{"formula": "hexagonal Ti₄C₂AsTe", "sg": "P6̄m2", "xc": "DFT (r2SCAN)", "Bader volume averaged over Ti sites [Å³]": 9.3, "Bader volume averaged over C sites [Å³]": 14.4, "Bader volume averaged over As sites [Å³]": 21.8, "Bader volume averaged over Te sites [Å³]": 25.6}
{"formula": "tetragonal In₂Pt₉Mo", "sg": "P4/mmm", "xc": "DFT (r2SCAN)", "Bader volume averaged over Mo sites [Å³]": 12.1, "Bader volume averaged over Pt sites [Å³]": 16.9, "Bader volume averaged over In sites [Å³]": 12.9}
{"formula": "orthorhombic LaTe₃ (lanthanum tritelluride)", "sg": "Cmcm", "xc": "r2SCAN+rVV10", "Bader volume averaged over La sites [Å³]": 22.2, "Bader volume averaged over Te sites [Å³]": 35.7}
{"formula": "LaCu2GaGe", "sg": "P4/nmm", "xc": "DFT (r2SCAN)", "Bader volume averaged over La sites [Å³]": 21.5, "Bader volume averaged over Cu sites [Å³]": 15.6, "Bader volume averaged over Ga sites [Å³]": 17.8, "Bader volume averaged over Ge sites [Å³]": 20.1}
{"formula": "Ac3CmZr4O14", "sg": "R-3m", "xc": "DFT (r2SCAN)", "Bader volume averaged over Ac sites [Å³]": 20.9, "⟨V_Bader⟩(Cm) [Å³]": 17.8, "Bader volume averaged over Zr sites [Å³]": 10.3, "Bader volume averaged over O sites [Å³]": 14.6}
{"formula": "CaMn3(CO3)4", "sg": "R32", "xc": "r2SCAN+U", "Bader volume averaged over Ca sites [Å³]": 12.5, "Bader volume averaged over Mn sites [Å³]": 10.2, "Bader volume averaged over C sites [Å³]": 3.0, "Bader volume averaged over O sites [Å³]": 13.8}
{"formula": "tetragonal Ta₃Sr₂RbO₁₀", "sg": "P4/mmm", "xc": "DFT (r2SCAN)", "Bader volume averaged over Rb sites [Å³]": 28.3, "Bader volume averaged over Sr sites [Å³]": 15.8, "Bader volume averaged over Ta sites [Å³]": 9.3, "Bader volume averaged over O sites [Å³]": 14.8}
{"formula": "Sc8Ni2Ag", "sg": "C2/m", "xc": "DFT (r2SCAN)", "Bader volume averaged over Sc sites [Å³]": 17.4, "Bader volume averaged over Ni sites [Å³]": 28.9, "Bader volume averaged over Ag sites [Å³]": 34.9}
{"formula": "orthorhombic Al₄Ir₂Ca", "sg": "Pnma", "xc": "DFT (r2SCAN)", "Bader volume averaged over Ca sites [Å³]": 12.5, "Bader volume averaged over Ir sites [Å³]": 36.8, "Bader volume averaged over Al sites [Å³]": 8.8}
{"formula": "triclinic C₉H₁₁N₃O₂S", "sg": "P1̄", "xc": "r2SCAN+rVV10", "Bader volume averaged over C sites [Å³]": 9.1, "Bader volume averaged over H sites [Å³]": 5.3, "Bader volume averaged over O sites [Å³]": 14.1, "Bader volume averaged over N sites [Å³]": 14.3, "Bader volume averaged over S sites [Å³]": 31.6}
{"formula": "hexagonal AgNa₅As₂", "sg": "P6₃/mmc", "xc": "r2SCAN+rVV10", "Bader volume averaged over Na sites [Å³]": 11.2, "Bader volume averaged over Ag sites [Å³]": 36.4, "Bader volume averaged over As sites [Å³]": 52.6}
{"formula": "monoclinic Pt₄RhB₃", "sg": "Cc", "xc": "DFT (r2SCAN)", "Bader volume averaged over Rh sites [Å³]": 14.9, "Bader volume averaged over Pt sites [Å³]": 16.7, "Bader volume averaged over B sites [Å³]": 6.0}
{"formula": "MnRh4Al5", "sg": "P4/mmm", "xc": "DFT (r2SCAN)", "Bader volume averaged over Mn sites [Å³]": 16.3, "Bader volume averaged over Rh sites [Å³]": 21.6, "Bader volume averaged over Al sites [Å³]": 6.1}
{"formula": "triclinic C₁₈H₁₆N₂O₆", "sg": "P1̄", "xc": "r2SCAN+rVV10", "Bader volume averaged over C sites [Å³]": 9.5, "Bader volume averaged over H sites [Å³]": 4.9, "Bader volume averaged over O sites [Å³]": 17.1, "Bader volume averaged over N sites [Å³]": 14.7}
{"formula": "BaPdZn", "sg": "P213", "xc": "DFT (r2SCAN)", "Bader volume averaged over Ba sites [Å³]": 29.6, "Bader volume averaged over Pd sites [Å³]": 29.3, "Bader volume averaged over Zn sites [Å³]": 22.5}
{"formula": "cubic Mg₂Sc₆C", "sg": "Fm3̄m", "xc": "DFT (r2SCAN)", "Bader volume averaged over Sc sites [Å³]": 17.3, "Bader volume averaged over Mg sites [Å³]": 33.4, "Bader volume averaged over C sites [Å³]": 20.3}
{"formula": "orthorhombic AlIn₂Ir₂NiZr₃", "sg": "Amm2", "xc": "DFT (r2SCAN)", "Bader volume averaged over Zr sites [Å³]": 13.8, "Bader volume averaged over Ni sites [Å³]": 19.1, "Bader volume averaged over Ir sites [Å³]": 26.3, "Bader volume averaged over In sites [Å³]": 19.8, "Bader volume averaged over Al sites [Å³]": 8.6}
{"formula": "Nb4Mn5Al", "sg": "P4/mmm", "xc": "DFT (r2SCAN)", "Bader volume averaged over Nb sites [Å³]": 14.8, "Bader volume averaged over Mn sites [Å³]": 14.7, "Bader volume averaged over Al sites [Å³]": 13.3}
{"formula": "tetragonal Pd₂GdO₄", "sg": "I4₁/a", "xc": "DFT (r2SCAN)", "Bader volume averaged over Gd sites [Å³]": 13.7, "Bader volume averaged over Pd sites [Å³]": 13.5, "Bader volume averaged over O sites [Å³]": 10.9}
{"formula": "monoclinic NbAlCa₂O₆", "sg": "C2/m", "xc": "DFT (r2SCAN)", "Bader volume averaged over Ca sites [Å³]": 11.5, "Bader volume averaged over Al sites [Å³]": 3.1, "Bader volume averaged over Nb sites [Å³]": 8.6, "Bader volume averaged over O sites [Å³]": 12.7}
{"formula": "NaCaFeF6", "sg": "P321", "xc": "r2SCAN+U", "Bader volume averaged over Na sites [Å³]": 8.0, "Bader volume averaged over Ca sites [Å³]": 12.2, "Bader volume averaged over Fe sites [Å³]": 7.2, "Bader volume averaged over F sites [Å³]": 16.0}
{"formula": "BiMoO4", "sg": "Pnc2", "xc": "r2SCAN+U", "Bader volume averaged over Bi sites [Å³]": 16.8, "Bader volume averaged over Mo sites [Å³]": 10.3, "Bader volume averaged over O sites [Å³]": 12.9}
{"formula": "orthorhombic Ni₂Sc₃Si₂", "sg": "Pbcm", "xc": "DFT (r2SCAN)", "Bader volume averaged over Sc sites [Å³]": 11.5, "Bader volume averaged over Ni sites [Å³]": 17.4, "Bader volume averaged over Si sites [Å³]": 21.8}
{"formula": "tetragonal Zn₂Cu₅Si", "sg": "I4/mmm", "xc": "DFT (r2SCAN)", "Bader volume averaged over Cu sites [Å³]": 11.7, "Bader volume averaged over Zn sites [Å³]": 12.2, "Bader volume averaged over Si sites [Å³]": 13.4}
{"formula": "monoclinic Ag₂BaSiTeS₃", "sg": "Cm", "xc": "r2SCAN+rVV10", "Bader volume averaged over Ag sites [Å³]": 22.3, "Bader volume averaged over Ba sites [Å³]": 26.8, "Bader volume averaged over Si sites [Å³]": 7.4, "Bader volume averaged over Te sites [Å³]": 35.8, "Bader volume averaged over S sites [Å³]": 27.9}
{"formula": "monoclinic KZnO₂Cl₃", "sg": "P2₁/c", "xc": "r2SCAN+rVV10", "Bader volume averaged over K sites [Å³]": 21.3, "Bader volume averaged over Zn sites [Å³]": 12.5, "Bader volume averaged over Cl sites [Å³]": 34.8, "Bader volume averaged over O sites [Å³]": 17.0}
{"formula": "monoclinic ZrSe₂S", "sg": "P2₁/m", "xc": "r2SCAN+rVV10", "Bader volume averaged over Zr sites [Å³]": 12.8, "Bader volume averaged over Se sites [Å³]": 27.2, "Bader volume averaged over S sites [Å³]": 26.6}
{"formula": "BaPdPtBi2", "sg": "P21/m", "xc": "r2SCAN+rVV10", "Bader volume averaged over Ba sites [Å³]": 26.7, "Bader volume averaged over Pd sites [Å³]": 22.7, "Bader volume averaged over Pt sites [Å³]": 27.2, "Bader volume averaged over Bi sites [Å³]": 26.7}
{"formula": "CuIrS4", "sg": "P21/c", "xc": "DFT (r2SCAN)", "Bader volume averaged over Cu sites [Å³]": 11.0, "Bader volume averaged over Ir sites [Å³]": 15.6, "Bader volume averaged over S sites [Å³]": 17.0}
{"formula": "monoclinic Ca₃OSe₂", "sg": "C2/c", "xc": "DFT (r2SCAN)", "Bader volume averaged over Ca sites [Å³]": 13.9, "Bader volume averaged over O sites [Å³]": 17.4, "Bader volume averaged over Se sites [Å³]": 40.6}
{"formula": "monoclinic La₂B₅", "sg": "C2/c", "xc": "DFT (r2SCAN)", "Bader volume averaged over La sites [Å³]": 24.0, "Bader volume averaged over B sites [Å³]": 10.5}
{"formula": "monoclinic In₅Au₂Ba", "sg": "C2/m", "xc": "DFT (r2SCAN)", "Bader volume averaged over Ba sites [Å³]": 28.6, "Bader volume averaged over Au sites [Å³]": 27.7, "Bader volume averaged over In sites [Å³]": 24.3}